First-principles data

When Nb3Ru4Ag (#139) (cell parameters taken from Nb3Ru4Cu) is calculated with HSE, the DOS near EF (about ±0.2 eV) is 0.185 states/eV per atom. When MnRh4 (I4/m) is calculated with LDA (remark: not the ground state), the DOS near EF (about ±0.2 eV) is 1.245 states/eV per atom, the near-EF spin polarization is 24.85 % and the max. atomic spin moment ms is 2.806 Bohr magnetons. We ran r²SCAN on CaIrMnSi2 (#119) and found that its DOS near EF (about ±0.2 eV) is 0.283 states/eV per atom, its near-EF spin polarization is 11.28 % and its max. atomic spin moment ms is 3.034 Bohr magnetons. When LaIr2B2 (#70) is calculated with optB88-vdW, the DOS near EF (about ±0.2 eV) is 0.447 states/eV per atom. When VCu7 (#225) is calculated with r2SCAN+rVV10, the DOS near EF (about ±0.2 eV) is 0.436 states/eV per atom, the near-EF spin polarization is -2.46 % and the max. atomic spin moment ms is 2.257 Bohr magnetons. We ran HSE on Hf2N (#164) and found that its DOS near EF (about ±0.2 eV) is 0.536 states/eV per atom and its Fermi velocity averaged over the Fermi surface is 4.140 10⁵ m/s. When Ba2Sr2Ag (#123) (cell parameters taken from Ba2Sr2Cu) is calculated with GGA-PBEsol, the DOS near EF (about ±0.2 eV) is 1.019 states/eV per atom, the direction-averaged ωp is 2.400 eV, the bare in-plane plasma frequency ωp,ab is 2.432 eV, the c-axis unscreened plasma energy is 2.336 eV, the mean ρ0 × λ over crystal directions is 28.19 10⁻¹⁶ Ω m² and the product of resistivity and electron mean free path in the ab plane is 28.45 10⁻¹⁶ Ω m². When ScMn2Si2 (#139) (cell parameters taken from ErMn2Si2) is calculated with r²SCAN, the DOS near EF (about ±0.2 eV) is 0.606 states/eV per atom, the near-EF spin polarization is -18.13 % and the max. atomic spin moment ms is 2.524 Bohr magnetons. We ran GGA-PBEsol on Cu3GaS4 (#121) and found that its DOS near EF (about ±0.2 eV) is 0.631 states/eV per atom, its Hill-averaged shear modulus GH is 25.60 GPa, its VRH Young's modulus is 70.28 GPa, its elastic tensor component C11 is 108.6 GPa, its elastic tensor component C12 is 84.27 GPa and its elastic tensor component C13 is 81.78 GPa. When Ta2GaC MAX phase (P63/mmc) (+2.4% biaxial strain in the (0001) plane) is calculated with HSE, the DOS near EF (about ±0.2 eV) is 0.326 states/eV per atom, the E(ε) − E(0) is 14.12 meV per atom and the ⟨σ∥⟩ (tension positive) is 6.360 GPa. We ran HSE on HfNi6Ge (P-6m2) and found that its DOS near EF (about ±0.2 eV) is 0.277 states/eV per atom. When VMo3 (Fm-3m) is calculated with HSE, the DOS near EF (about ±0.2 eV) is 0.389 states/eV per atom, the Fermi velocity averaged over the Fermi surface is 8.130 10⁵ m/s, the Hill-averaged shear modulus GH is 112.4 GPa, the VRH Young's modulus is 296.4 GPa, the elastic tensor component C11 is 498.8 GPa and the elastic tensor component C12 is 158.8 GPa. When ZrTiBSe (#187) (cell parameters taken from ZrTiCSe) is calculated with WC, the DOS near EF (about ±0.2 eV) is 0.513 states/eV per atom. We ran rev-vdW-DF2 on Ti4AsSbBi2 (#10) and found that its DOS near EF (about ±0.2 eV) is 0.711 states/eV per atom. We ran WC on TiNb2Cr (#123) and found that its DOS near EF (about ±0.2 eV) is 1.498 states/eV per atom and its Fermi velocity averaged over the Fermi surface is 3.451 10⁵ m/s. We ran GGA-PBEsol on Sc2AuAl3 (#166) and found that its DOS near EF (about ±0.2 eV) is 0.788 states/eV per atom, its Hill-averaged shear modulus GH is 67.54 GPa, its VRH Young's modulus is 167.2 GPa, its elastic tensor component C11 is 192.5 GPa, its elastic tensor component C12 is 53.85 GPa and its elastic tensor component C13 is 62.94 GPa.